First-principles data

## W4S7Te (space group P3m1, #156)
r²SCAN+D3(BJ) results
lattice constant a: 3.210 Å
lattice constant c: 25.25 Å